Simulation summary

Formula & Space group & System & Theory & Remark & Result & experimental value \\
\hline
HoAl2 & Fd-3m & - & r²SCAN & 4f moments left out & net magnetic moment 0.0 μB per atom & saturation moment per atom 3.05 μB \\
monoclinic CaCu2TeBr2 & C2/m, No. 12 & - & HSEsol & - & formation energy -1.2 eV per atom & - \\
orthorhombic LiNiB & Fddd, No. 70 & - & GGA-PBE & - & net magnetic moment 0.0 μB per atom & - \\
K2NiOsO6 & Fm-3m & - & r²SCAN & - & volume 12 Å³ per atom & - \\
high-pressure clinoenstatite (magnesium metasilicate) & - & - & HSE & - & calculated least direct gap 6.78 eV & MgSiO3 (enstatite, Pbca): band gap 8.8 eV (300 K, normal-incidence specular reflectance) \\
V2O3F4 & Cc & - & r2SCAN+U & - & volume 15 Å³ per atom & - \\
tetragonal Li2AgFeO4 & I-4m2, No. 119 & - & r2SCAN+U & - & net magnetic moment 0.0 μB per atom & - \\
tetragonal Hg2SnSe4 & I-4, No. 82 & - & r²SCAN & - & net magnetic moment 0.0 μB per atom & - \\
orthorhombic silver ferrite & Pna21, No. 33 & transition: Néel & r2SCAN+U fit to orders, mean field & - & mean-field Néel temperature by the fit to orders 1088 K & - \\
MnFe2P & I-4 & - & GGA-PBE & - & net magnetic moment 1.4 μB per atom & - \\
monoclinic KNaMgTe2 & C2/m, No. 12 & - & GGA-PBE & - & volume 35 Å³ per atom & - \\
orthorhombic ZrRhP & Pnma, No. 62 & - & r²SCAN & - & net magnetic moment 0.0 μB per atom & - \\
KBaYCl6 & P-31c & - & GGA-PBE & - & net magnetic moment 0.0 μB per atom & - \\
monoclinic SrFe(CN)4 & C2/m, No. 12 & - & r²SCAN & - & density 2.32 g/cm³; energy above competing phases 348 meV/atom; cohesive energy 5.68 eV/atom & - \\
tetragonal FeClF2 & I41/amd, No. 141 & - & r2SCAN+U & - & density 2.71 g/cm³ & - \\
cubic Co2TiSb & Fm-3m, No. 225 & - & r²SCAN & - & net magnetic moment 0.8 μB per atom & saturation moment per atom 0.405 μB (low temperature compared to Tc, SQUID magnetometry) \\